Simulation summary

crystal	symmetry	system	theory	remark	result
MnAu7	I4/mmm	-	optPBE-vdW	-	electronic DOS in a window of about ±0.4 eV centered on the Fermi energy 0.442 states/eV per atom; largest local magnetic moment (spin contribution) 4.034 Bohr magnetons
monoclinic Hf3Ni2Si4	C2/m, no. 12	(010) slab, film 7.8 angstroms in thickness	DFT (r2SCAN)	-	surface energy γ 2.01 J/m2
monoclinic Al2In5Sb7	Cm, no. 8	indium-site gallium (GaIn) (site 1 of 5), 1/15 substitution	hybrid DFT (HSE06)	-	theoretical largest spacing between adjacent energy levels near the Fermi level 0.694 eV; theoretical E_gap (HOMO-LUMO) 0.694 eV
double perovskite La2NaO6Ru	-	ruthenium-site rhodium (RhRu), 1/4 substitution	MS0	not the ground state	net spin magnetic moment per cell 11 Bohr magnetons; largest local magnetic moment (spin contribution) 2.037 Bohr magnetons
rhombohedral Mg4NiRh3	R-3m, no. 166	neutral rhodium-on-nickel antisite (RhNi), 32-atom supercell	DFT (PBEsol)	-	electronic DOS in a window of about ±0.4 eV centered on the Fermi energy 0.679 states/eV per atom
rhombohedral Sb2Se2Te	R3m, no. 160	tellurium-site chlorine (ClTe), 1/7 substitution	r2SCAN+D3(BJ)	-	lattice parameter along the a axis 4.139 Å; cell parameter along the c axis 29.38 Å; average distance from the impurity site to the 3 nearest atoms 2.974 Å; relative change in volume per atom 0.678 %
rhombohedral stannic selenide (SnSe2)	R-3m, no. 166	nanosheet, 2-layer slab	DFT-LDA	-	VBM depth below vacuum 6.22 eV
monoclinic NbS10W4	Cm, no. 8	nanosheet, 1L	r2SCAN+D3(BJ)	-	E_f -0.96 eV per atom